hybrid DFT (HSE06) run on Al_Si near the nitrided SiO2/4H-SiC(11-20) heterointerface, interface 1, depth 2.1 Å on the 4H-SiC side (remark: one site in one model; this method missed its lab check) finished: transition level above valence band of 4H-SiC (0/-1) = 0.27 eV